Within r2SCAN+D3(BJ)+SOC, a freestanding sheet of monoclinic CuAlTe₂ (copper aluminum ditelluride) (Pm) (1-layer-thick film) is found to have a ΔE_f of -0.24 eV/atom.

trigonal SrMg₂F₆ (P3̄1m) was studied in PET-MAD-S 1.6 (machine-learned potential), where its ΔE_f equals -3.98 eV/atom.

Within HSE, CoAg3Cu2 (C2/m) (remark: doubtful: it includes the strain energy of another functional's geometry) is found to have a ΔE_f of 0.12 eV/atom.

monoclinic CsTiTe₂ (C2/c) was studied in PET-OMat-S+D3(BJ) (machine-learned potential), where its ΔE_f equals -0.80 eV/atom.

Within MACE-MPA-0 (machine-learned potential), orthorhombic V₃Ru₅ (Pbam) is found to have a ΔE_f of -0.20 eV/atom.

hexagonal KBaBi (P6₃/mmc) was studied in r2SCAN+SOC, where its ΔE_f equals -0.91 eV/atom.

monoclinic KAuCl₂ (C2/m) was studied in GGA-PBEsol, where its ΔE_f equals -1.07 eV/atom.

tetragonal Ca₂ScAg₃ (P4/mmm) was studied in r²SCAN, where its ΔE_f equals -0.27 eV/atom.

Within vdW-DF2, tetragonal Sr₂MgIn₂ (P4/mbm) (remark: doubtful: it includes the strain energy of another functional's geometry) is found to have a ΔE_f of -0.30 eV/atom.

Pd3PtNi6 (Pm) was studied in MACE-MPA-0 (machine-learned potential), where its ΔE_f equals 0.03 eV/atom.

monoclinic La₂Co₃RhPt₆ (C2/m) was studied in r²SCAN (remark: not the ground state), where its ΔE_f equals -0.62 eV/atom.

tetragonal Sr₂CuO₂ClBr (I4mm) was studied in r²SCAN, where its ΔE_f equals -2.30 eV/atom.

Zr8Ga4B3C (R-3m) was studied in HSE (remark: doubtful: it includes the strain energy of another functional's geometry), where its ΔE_f equals -0.63 eV/atom.

Mg4TiPt5 (P4/mmm) was studied in r2SCAN-L (remark: doubtful: it includes the strain energy of another functional's geometry), where its ΔE_f equals -0.88 eV/atom.

Within r²SCAN, monoclinic MgZnCd₄S₂Se₄ (Cm) is found to have a ΔE_f of -0.91 eV/atom.

tetragonal Ti₂Fe (I4/mmm) was studied in MACE-MPA-0 (machine-learned potential), where its ΔE_f equals -0.23 eV/atom.

Within SevenNet-0 (machine-learned potential), monoclinic LaTeO₄F (C2/m) is found to have a ΔE_f of -2.18 eV/atom.

When KF (Fm-3m) is measured, the formation enthalpy is -567.3 kJ/mol, or -2.94 eV/atom (298 K). Within LAK, cubic KF (potassium fluoride) (Pm3̄m) (remark: doubtful: it includes the strain energy of another functional's geometry) is found to have a ΔE_f of -2.97 eV/atom.

Ba2CoNiGa4 (P-1) was studied in r2SCAN+rVV10 (remark: doubtful: it includes the strain energy of another functional's geometry), where its ΔE_f equals -0.37 eV/atom.

Within GGA-PBEsol, orthorhombic RuCo₄Si₅ (Cmmm) is found to have a ΔE_f of -0.54 eV/atom.

A freestanding sheet of rhombohedral Cu₂SnCl₆ (R3̄) (1-layer-thick film) was studied in r2SCAN+rVV10, where its ΔE_f equals -0.90 eV/atom.

Within r²SCAN, tetragonal AuSn₅P₄ (I4/mmm) is found to have a ΔE_f of -0.01 eV/atom.

Within GGA-PBEsol, orthorhombic ordered MoSTe₀.₅Se₀.₅ (Imm2) is found to have a ΔE_f of -0.63 eV/atom.

orthorhombic Al₈N₂P₄SbAs (Amm2) was studied in HSE (remark: doubtful: it includes the strain energy of another functional's geometry), where its ΔE_f equals -0.65 eV/atom.